DFT results

Within the Wannier-Mott model (on r2SCAN's masses and permittivity), orthorhombic Cu2CdGeS4 is found to have a Wannier exciton Bohr radius a_X of 37.5 Å and a Wannier-Mott exciton binding energy of 0.024 eV. Within the Wannier-Mott model (on r2SCAN's masses and permittivity), LiBaSb in P63/mmc is found to have a Wannier exciton Bohr radius a_X of 31.3 Å and a Wannier-Mott exciton binding energy of 0.027 eV. stannite Cu2MgSnSe4 was studied in the Wannier-Mott model (on r2SCAN's masses and permittivity), where its Wannier exciton Bohr radius a_X equals 116.3 Å and its Wannier-Mott exciton binding energy equals 0.006 eV. Within the Wannier-Mott model (on r2SCAN's masses and permittivity), Cd2SnO4 in Pbam is found to have a Wannier exciton Bohr radius a_X of 14.9 Å and a Wannier-Mott exciton binding energy of 0.103 eV.